First-principles data

an adlayer of acac on Mo(111), 1.55 nm² cell, acac: acetylacetonate by RPBE//rev-vdW-DF2 (remark: not checked against measurements; lies above a mixture of thinner and denser layers in rev-vdW-DF2) → mean formation energy per adsorbate (1.3 per nm², against CH4(g), H2O(g) and H2(g)) 4.93 eV
layer of adsorbed CH$_3$C on Mo/Si-terminated tetragonal MoSi$_2$(110), slab cell with a surface area of 1.25 nm² by optB88-vdW//rev-vdW-DF2 (remark: not checked against measurements) → mean formation energy per adsorbate (0.8 per nm², against CH4(g) and H2(g)) 0.93 eV, mean formation energy per adsorbate (3.2 per nm², against CH4(g) and H2(g)) 1.13 eV, mean formation energy per adsorbate (5.6 per nm², against CH4(g) and H2(g)) 1.39 eV, mean formation energy per adsorbate (6.4 per nm², against CH4(g) and H2(g)) 1.52 eV, mean formation energy per adsorbate (7.2 per nm², against CH4(g) and H2(g)) 1.71 eV
adlayer of CH$_3$C on the Si termination of C54-structured TiSi$_2$(111), slab cell with a surface area of 1.36 nm² by RPBE//rev-vdW-DF2 (remark: not checked against measurements; the surface itself rearranges; lies above a mixture of thinner and denser layers in rev-vdW-DF2) → mean formation energy per adsorbate (5.9 per nm², against CH4(g) and H2(g)) 2.68 eV
CH/ZrSi$_2$(021) adlayer (Si-terminated substrate, axes c < a < b), slab cell with a surface area of 0.92 nm² by rev-vdW-DF2 (remark: not checked against measurements; the surface itself rearranges) → mean formation energy per adsorbate (8.7 per nm², against CH4(g) and H2(g)) 1.43 eV, mean formation energy per adsorbate (10.9 per nm², against CH4(g) and H2(g)) 1.58 eV
N adlayer on δ-Ni$_2$Si (100) with Ni termination, indexed with b < a < c, slab cell with a surface area of 1.05 nm² by optB88-vdW//rev-vdW-DF2 (remark: not checked against measurements; the surface itself rearranges) → mean formation energy per adsorbate (5.7 per nm², against N2(g)) 0.28 eV
MeCp adlayer on the Rh(211) surface, slab cell with a surface area of 1.07 nm² by optB88-vdW//rev-vdW-DF2 (remark: not checked against measurements) → mean formation energy per adsorbate (0.9 per nm², against CH4(g) and H2(g)) 3.93 eV, mean formation energy per adsorbate (1.9 per nm², against CH4(g) and H2(g)) 3.99 eV, mean formation energy per adsorbate (2.8 per nm², against CH4(g) and H2(g)) 4.25 eV
adsorbed NH$_2$ layer on Sc/Si-terminated ScSi(010) (lattice constants c < a < b), slab cell with a surface area of 1.16 nm² by r2SCAN+rVV10//rev-vdW-DF2 (remark: not checked against measurements; the surface itself rearranges) → mean formation energy per adsorbate (8.6 per nm², against NH3(g) and H2(g)) -1.04 eV, mean formation energy per adsorbate (10.3 per nm², against NH3(g) and H2(g)) -0.93 eV
an adlayer of atomic N on W(110), 1.14 nm² cell by r2SCAN+rVV10//rev-vdW-DF2 → mean formation energy per adsorbate (0.9 per nm², against N2(g)) -2.17 eV, mean formation energy per adsorbate (5.3 per nm², against N2(g)) -2.18 eV, mean formation energy per adsorbate (7.0 per nm², against N2(g)) -2.16 eV, mean formation energy per adsorbate (8.8 per nm², against N2(g)) -1.99 eV, mean formation energy per adsorbate (10.5 per nm², against N2(g)) -1.80 eV, mean formation energy per adsorbate (12.3 per nm², against N2(g)) -1.63 eV